{"compound": "AlGa3P4", "space_group": "Amm2", "system": "Sn_{Ga} (site 2 of 2), sublattice concentration 1/12", "method": "GGA-PBE", "substitutional energy [eV]": 1.76}
{"compound": "GeNi2Si", "space_group": "Pmc2_1", "system": "Co_{Si}, 25% Co substitution", "method": "r²SCAN", "DOS near EF (about ±0.4 eV) [states/eV per atom]": 0.346, "spin polarisation near the Fermi level [%]": -14.25, "net μ_spin per cell [μ_B]": 2.232, "largest atomic spin magnetic moment [μ_B]": 1.984}
{"compound": "S4SnTi", "space_group": "P2/m", "system": "Nb_{Sn}, sublattice concentration 1/4", "method": "GGA-PBE", "remark": "doubtful: it includes the strain energy of another functional's geometry", "substitutional energy [eV]": -2.48}
{"compound": "HfTiGeSi3", "space_group": "C2", "method": "LAK", "DOS near EF (about ±0.4 eV) [states/eV per atom]": 0.315}